With GGA-PBEsol, we obtain for cubic lead selenide (PbSe) (space group I$\bar{4}$3m) a median optical transition energy of 4.105 eV.

With PBEsol+SOC, we obtain for tetragonal platinum gallium germanide (Pt$_6$GaGe) (space group I$\bar{4}$2m) an electronic density of states near the Fermi level (within about 0.2 eV) of 0.579 states/eV per atom.

With MS2, we obtain for rhombohedral BiFeO$_6$SnSr (space group R3) (remark: not the ground state) a largest local magnetic moment (spin contribution) of 0.986 μB.

Calculations on orthorhombic Ag$_{13}$In$_3$ intermetallic (space group Amm2) (+1% uniaxial strain along [100]) with DFT-LDA yield an electronic density of states near the Fermi level (within about 0.4 eV) of 0.296 states/eV per atom.

With WC, we obtain for tetragonal strontium magnesium titanium nitride (SrMgTi$_2$N$_4$) (space group P4mm) a directionally averaged hole effective mass (harmonic mean) of 0.356 mₑ.

With r2SCAN+D4, we obtain for Cu2InAlO4 (space group P2/m) (-0.5% biaxial strain in the (100) plane) a directionally averaged hole effective mass (harmonic mean) of 1.173 mₑ.

With WC, we obtain for tetragonal Ti$_2$Ta$_2$AgCu$_5$ intermetallic (space group P4mm) (remark: doubtful: it includes the strain energy of another functional's geometry) an enthalpy of formation of 0.05 eV atom⁻¹.

Calculations on CdP$_2$Sn chalcopyrite with AK13 yield a directionally averaged hole effective mass (harmonic mean) of 0.281 mₑ.

Experiment gives Ni (Fm-3m) a saturation moment per atom of 0.6 μB (bulk). Calculations on cubic Ni (space group Pm$\bar{3}$n) with HSE06 hybrid DFT yield a net magnetization of 1.00 μB/atom.

Calculations on V5Pb (space group Cmmm) with r2SCAN meta-GGA yield a V/N of 14.8 Å³ per atom.

With TM, we obtain for CsCdBiBr6 (space group P312) a calculated E$_g$ (direct) of 3.777 eV.

With GW (G0W0 from r2SCAN), we obtain for orthorhombic O$_4$PRb$_2$Tl (space group Imm2) (on the lattice of K2TlPO4) a calculated E$_g$ (direct) of 6.069 eV and a median optical transition energy of 12.52 eV.

With PET-OMat-S (machine-learned potential), we obtain for orthorhombic RhPd$_3$ intermetallic (space group Pmmm) a ΔE (vs. Pmmn phase) of -41.87 meV atom⁻¹.

With PET-OMat-S (machine-learned potential), we obtain for triclinic vanadium silver oxide (V$_2$AgO$_6$) (space group P$\bar{1}$) a lowest zone-center optical phonon frequency (negative if imaginary) of 90.91 cm^-1.

With r2SCAN meta-GGA, we obtain for Ca2IrNi3P4 (space group P-4m2) (at 16 GPa) a ΔV/V$_0$ of -9.017 %.

With SevenNet-l3i5 (machine-learned potential), we obtain for tetragonal ClFRb (space group I4/mmm) a lowest zone-center optical phonon frequency (negative if imaginary) of 46.37 cm^-1.